Y5AlBi2 [Pnma] / r2SCAN+rVV10 / mean Bader charge on yttrium atoms: 1.26 e / mean Bader charge on aluminum atoms: -2.37 e / mean Bader charge on bismuth atoms: -1.95 e
CeSCl [Pbca] / r2SCAN+rVV10 / energy above the convex hull: 16 meV atom⁻¹ / cohesive energy per atom: 5.46 eV per atom / ρ: 4.29 g/cm³ [measured: density = 4.33 g/cm³ (orthorhombic, α-CeSI type, X-ray density, X-ray powder diffraction)]
La12Ni6Ag [Im-3] / r²SCAN / lightness (L*): 81 / colour parameter a*: 0.00 / b* value: 5 / CIELAB chroma: 5
Mo2Rh3Ir3 [Amm2] / r²SCAN / heat of formation: -0.32 eV per atom